Computed values

| Compound | Space group | Functional | Remark | Formation enthalpy [eV per atom] |
|---|---|---|---|---|
| Sc6IrRuPt4 | C2/m, monoclinic | r²SCAN+SOC | doubtful: it includes the strain energy of another functional's geometry | -1.2 |
| ordered Cd<sub>0.6</sub>Zn<sub>0.4</sub>S<sub>0.6</sub>Se<sub>0.4</sub> | R3m | HSE06 | doubtful: it includes the strain energy of another functional's geometry | -0.8 |
| Ra<sub>2</sub>SeF<sub>2</sub> | I4/mmm | MS-PBEl | - | -3.0 |
| AuIn<sub>4</sub> | Ccce | PBEsol | - | -0.1 |